1. tetragonal Y2IrAl8 (P4/mmm): r2SCAN minimum Ir–Al interatomic distance 2.52 Å, Al–Al nearest-neighbor distance 2.69 Å, minimum Y–Al interatomic distance 3.00 Å
2. Na3SiO3(OH)·H2O (P21/c): r2SCAN minimum H–O interatomic distance 0.99 Å, minimum Si–O interatomic distance 1.61 Å, minimum Na–O interatomic distance 2.29 Å
3. monoclinic KCaPS4 (P2_1/m): r2SCAN+rVV10 minimum P–S interatomic distance 2.04 Å, minimum Ca–S interatomic distance 2.83 Å, minimum K–S interatomic distance 3.24 Å
4. Sr2Mg5Zn3 (Cmc21): r2SCAN minimum Mg–Zn interatomic distance 2.80 Å, minimum Sr–Zn interatomic distance 3.21 Å
5. Ag2Mn2TaS6 (C2/m): r2SCAN minimum Ta–S interatomic distance 2.42 Å, minimum Mn–S interatomic distance 2.45 Å, minimum Ag–S interatomic distance 2.69 Å
6. monoclinic Li2NiRhO4 (P2/m): r2SCAN+U minimum Rh–O interatomic distance 1.99 Å, minimum Ni–O interatomic distance 2.02 Å, minimum Li–O interatomic distance 2.08 Å
7. ScZr2Rh (P4mm): r2SCAN minimum Sc–Rh interatomic distance 2.80 Å, minimum Zr–Rh interatomic distance 2.83 Å, Zr–Zr nearest-neighbor distance 3.13 Å
8. monoclinic RbSrHgBr5 (C2/c): r2SCAN+rVV10 minimum Hg–Br interatomic distance 2.62 Å, minimum Sr–Br interatomic distance 2.92 Å, minimum Rb–Br interatomic distance 3.33 Å
9. triclinic Mn5Sb(PO4)6 (P1): r2SCAN+U minimum P–O interatomic distance 1.49 Å, minimum Mn–O interatomic distance 1.86 Å, minimum Sb–O interatomic distance 1.91 Å
10. ZrRhAu (P63/mmc): r2SCAN minimum Zr–Rh interatomic distance 2.71 Å, Au–Au nearest-neighbor distance 2.73 Å
11. rhombohedral Rb3MoO3F3 (R3): r2SCAN minimum Mo–O interatomic distance 1.76 Å, minimum Mo–F interatomic distance 2.11 Å, minimum Rb–F interatomic distance 2.67 Å
12. monoclinic Na3UO4 (P2/c): r2SCAN+U minimum U–O interatomic distance 2.07 Å, minimum Na–O interatomic distance 2.36 Å
13. KDyP4O12 (C2/c): r2SCAN minimum P–O interatomic distance 1.48 Å, minimum Dy–O interatomic distance 2.32 Å, minimum K–O interatomic distance 2.73 Å
14. orthorhombic Gd6Ni2Sn (Immm): r2SCAN Ni–Ni nearest-neighbor distance 2.53 Å, minimum Gd–Ni interatomic distance 2.80 Å, minimum Gd–Sn interatomic distance 3.11 Å
15. tetragonal CaZn4Ga3 (P4/mmm): r2SCAN Ga–Ga nearest-neighbor distance 2.43 Å, minimum Zn–Ga interatomic distance 2.54 Å, minimum Ca–Ga interatomic distance 3.23 Å
16. monoclinic Na2CaCoF6 (P2_1/c): r2SCAN+U minimum Co–F interatomic distance 2.03 Å, minimum Ca–F interatomic distance 2.22 Å, minimum Na–F interatomic distance 2.28 Å